1. Zr6RuTeSe [P-6]: HSE06 hybrid DFT cell volume per atom 20.5 A^3/atom
2. Nb2W2S5Se3 [P3m1, #156], at 3 GPa: r2SCAN+D3(BJ) unit-cell edge length a 3.308 Å, unit-cell edge length c 23.32 Å, volumetric mass density 7.143 g/cc, average nearest-neighbour interatomic distance 2.462 Å, average W-site bond length (6 nearest neighbors) 2.447 Å
3. Co4PtCu [Pmm2, #25]: HSE06 hybrid DFT (remark: doubtful) cell volume per atom 12.7 A^3/atom
4. Nb2ZrS4Te2 [P-3m1, #164]: HSE06 hybrid DFT D(E) averaged from about 0.2 eV below to about 0.2 eV above E_F 0.474 states/eV per atom